Computed values

The reaction Si2H6(g) → SiH3* + SiH3* (dissociative adsorption; SiH3 goes to the Si adatom and SiH3 to the Si rest atom) at an adatom and the nearest rest atom (bare Si and bare Si) on clean Si(111)-2×2 with adatoms (1.54 nm² cell) was studied in transition-state theory on HSE06-D3(BJ)//r2SCAN+rVV10 (remark: r2SCAN+rVV10 missed its lab check on barriers), where its log10 of the rate of crossing the barrier in s⁻¹ (from the gas at 1 Torr, per free site, 400 °C) equals 2.1, its log10 of the rate of crossing the barrier in s⁻¹ (from the gas at 1 Torr, per free site, 600 °C) equals 2.2, its log10 of the rate of crossing the barrier in s⁻¹ (from the gas at 1 Torr, per free site, 800 °C) equals 2.3, its log10 of the rate of crossing the barrier in s⁻¹ (from the gas at 1 Torr, per free site, 1000 °C) equals 2.4, its log10 of the rate constant of crossing the barrier in s⁻¹ (from the adsorbed state, 400 °C) equals 7.9 and its log10 of the rate constant of crossing the barrier in s⁻¹ (from the adsorbed state, 600 °C) equals 8.7.
Within transition-state theory on rev-vdW-DF2//r2SCAN+rVV10, the etch step (*O)2SiF2 + MeOH(g) → (*O)SiF2(OCH3) + *OH (MeOH breaking the Si-O back bond; once the site has reacted with 1 HF) on OH-terminated SiO2(101) (α-cristobalite, single silanols, 4.9 OH nm⁻²) (1.63 nm² slab model) (remark: r2SCAN+rVV10 missed its lab check on barriers; a higher saddle may lie on the way) is found to have a log10 of the rate of crossing the barrier in s⁻¹ (from the gas at 1 Torr, per free site, 250 °C) of -3.1, a log10 of the rate of crossing the barrier in s⁻¹ (from the gas at 1 Torr, per free site, 600 °C) of -1.4, a log10 of the rate constant of crossing the barrier in s⁻¹ (from the adsorbed state, 25 °C) of -7.0, a log10 of the rate constant of crossing the barrier in s⁻¹ (from the adsorbed state, 250 °C) of 0.9 and a log10 of the rate constant of crossing the barrier in s⁻¹ (from the adsorbed state, 600 °C) of 5.1.
The reaction SiCl2(g) + Cl* → SiCl3* (insertion in a surface bond) at a surface Si atom on Cl-covered Si(001)-2×1, with one Ge atom just under the site (lateral cell area of 2.36 nm²) was studied in transition-state theory on RPBE//r2SCAN+rVV10 (remark: not checked against measurements), where its log10 of the rate of crossing the barrier in s⁻¹ (from the gas at 1 Torr, per free site, 400 °C) equals -6.9, its log10 of the rate of crossing the barrier in s⁻¹ (from the gas at 1 Torr, per free site, 600 °C) equals -5.0, its log10 of the rate of crossing the barrier in s⁻¹ (from the gas at 1 Torr, per free site, 800 °C) equals -3.7 and its log10 of the rate of crossing the barrier in s⁻¹ (from the gas at 1 Torr, per free site, 1000 °C) equals -2.8.